At the r2SCAN+rVV10 level, Zr2CBi2 [R-3m] shows a geometric thickness of one layer (without vdW radii) of 7.49 Å, a layer strain upon isolation from the bulk of 0.0 %, a layer-to-layer distance in the crystal of 11.28 Å and a closest interlayer contact distance of 4.26 Å. At the DFT-r2SCAN level, an isolated Al solute atom in C11b MoSi2 (remark: it replaces Si; with a chemical potential of -0.55 eV for the replaced atom) shows a ΔH_sol (elemental solute reference) of -0.52 eV.